First-principles data

WTi2Al [P4_2/mmc], constrained to the WMo2Al lattice / r2SCAN+SOC / electronic DOS in a window of about ±0.2 eV centered on the Fermi energy 1.219 states/eV per atom
WTaSi2C4 [P3m1] / OFR2 / electronic DOS in a window of about ±0.2 eV centered on the Fermi energy 0.335 states/eV per atom
Ba2CoSn [R3m] / BEEF-vdW / electronic DOS in a window of about ±0.2 eV centered on the Fermi energy 1.168 states/eV per atom / Fermi-surface average of vF 1.706 10⁵ m/s / spin polarisation near the Fermi level -65.23 % / largest local spin magnetic moment μ_spin 1.231 μB
TiWTaC3 [P3m1] / HISS / electronic DOS in a window of about ±0.2 eV centered on the Fermi energy 0.248 states/eV per atom